Simulation summary

| Compound | Symmetry | Functional | Bulk modulus [GPa] |
|---|---|---|---|
| Na2HgPb | Cmcm | r2SCAN+rVV10 | 21 |